{"formula": "parkerite-type Ni3Bi2S2", "xc": "r2SCAN meta-GGA", "density [g/cm³]": 8.48, "energy above competing phases [meV/atom]": -10, "cohesive energy [eV/atom]": 3.81, "states at Fermi level [per eV per atom]": 0.29, "measured": "Ni3Bi2S2 (parkerite, Pmc21): density = 8.4 g/cm³"}
{"formula": "PtHgCd", "sg": "Pmmm", "xc": "r2SCAN meta-GGA", "density [g/cm³]": 12.78, "energy above competing phases [meV/atom]": 47, "states at Fermi level [per eV per atom]": 0.30}